First-principles data

1. Rh (space group Fm-3m), step along [001] on the (110) surface, unreconstructed, one layer high, from the vicinal (430) surface with terraces 9.3 Å wide: RPBE on rescaled PBEsol geometries (remark: the same calculation in r2SCAN+rVV10 missed its lab check; not converged with the slab's thickness or the k-mesh) formation energy per step-edge period 236 meV, step line energy 61.4 meV/Å
2. 4H-SiC (space group P63mc), W on Si's site, 4H polytype, quasi-cubic (k) Si site, charge +1, 1 unpaired electron, no free-carrier scattering, 1e20 defects/cm³, 300 K, relaxation-time approximation: PBEsol (partly with r²SCAN force constants) + T-matrix and Boltzmann transport (remark: the same calculation in r2SCAN missed its lab check on dopants that give free carriers; the defect's scattering is probably a little low; leaves out scattering by the defect's spin or reorientation; rough, as its electronic state depends on the k-points; the force constants are rough; sensitive to a small gap between the defect's levels) frequency at which the cumulative κL reaches 50% of its total 7.2 THz, cutoff phonon mean free path for 50% accumulation of κ_lat 45 nm
3. m-phase ZrO2 (P21/c) containing gallium at 9.38% and vanadium at 9.38% of all cations, zero pressure, one Zr26Ga3V3O64 SQS: DFT-PBEsol (remark: not checked against measurements) shortest edge length of the pseudo-cubic unit cell 5.091 angstrom, pseudocubic lattice parameter bpc, with apc ≤ bpc ≤ cpc 5.104 angstrom, long-axis lattice parameter of the pseudocubic cell 5.343 angstrom
4. gas-phase oxidative addition NbCp(CO)3 + NH3 → NbH(NH2)Cp(CO)3: PBE0-D3(BJ)//ωB97X-D3(BJ) (remark: the same calculation in ωB97M-V missed its lab check on transition metals' reaction enthalpies) reaction enthalpy ΔHr (298 K) -19.8 kJ/mol
5. amorphous Ga2O3, Ga atom (with a share of the trapped electrons; neighbours O at 1.94, 1.94, 1.96 and 2.10 Å; nearest metal Ga at 2.40 Å; 1.88 Å from the defect) at an O vacancy holding one H (charge -1; as H on metal; the missing O was bonded to 3 Ga; nearest metals Ga at 1.6 Å, Ga at 1.9 Å, Ga at 2.1 Å, Ga at 3.2 Å and Ga at 3.4 Å): DFT-r2SCAN (remark: a learned potential made the glass; metals trap two of the electrons) increase in s-electron count within the atomic sphere relative to the same atom without the defect 0.09
6. zinc-blende ZnS (space group F-43m, #216), substitutional Sb on the Zn site: DD-RSH-CAM no-phonon line energy for hole trapping by the defect in charge state 0 2.71 eV, dFC (hole capture, initial charge state 0) 0.67 eV, mean phonon energy of the q → q + 1 hole-capture transition with q = 0 25 meV, lower-bound estimate of the Huang–Rhys parameter S for hole trapping in charge state 0 26.7, classical activation energy for non-radiative capture of a hole by the defect with charge 0 1.55 eV, luminescence band maximum for radiative capture of a hole by the defect with charge 0 2.04 eV
7. GaN, complex formed by substitutional Cd on the Ga site and a Ga self-interstitial, defect charge of +2: DFT-r2SCAN q_Bader(Ga) for one atom 1.1 Å from the defect center 1.53 e, average net Bader charge of 2 nitrogen atoms at a distance of 1.9 Å from the defect centre -1.59 e, q_Bader(N) for one atom 2.4 Å from the defect center -1.59 e, q_Bader(N) for one atom 2.6 Å from the defect center -1.56 e, average net Bader charge of 2 gallium atoms at a distance of 3.0 Å from the defect centre 1.58 e, q_Bader(N) for one atom 3.1 Å from the defect center -1.67 e
8. amorphous In-Ga mixed oxide with a molar In-to-Ga ratio of 3:1, O atom (bonded to 1 In and 2 Ga; 2.48 Å from the defect) at an O vacancy holding one H (charge -1; as H on metal; the missing O was bonded to 3 In and 1 Ga; nearest metals In at 1.9 Å, In at 2.0 Å, Ga at 2.1 Å, In at 2.7 Å and Ga at 3.7 Å): LAK on r²SCAN geometries (remark: such values missed their lab check; a learned potential made the glass; it may ionize in a larger cell; metals trap two of the electrons, and in HSE06 such forms are almost never as stable as charge +1) nuclear quadrupole coupling constant C_Q of ¹⁷O 4.88 MHz